{"formula": "amorphous-phase InGaZnO₄", "case": "Ga atom (with a share of the trapped electrons; neighbours O at 1.88, 1.91 and 1.93 Å; nearest metal Ga at 2.70 Å; 3.1 Å from the defect) at interstitial H (charge -1; as a hydroxyl; nearest metals Zn at 2.6 Å, Zn at 2.7 Å, In at 2.7 Å, Ga at 3.1 Å and Ga at 3.3 Å)", "xc": "LAK ΔSCF on r²SCAN geometries", "remark": "not checked against measurements; a learned potential made the glass; metals trap two of the electrons, and in HSE06 such forms are almost never as stable as charge +1; includes a lasting rearrangement of the glass; without the cell's charged background, about 0.2 eV higher per unit of positive charge", "core-level Ga 2p binding-energy shift (relative to its element's mean in the defect-free film) [eV]": -0.76}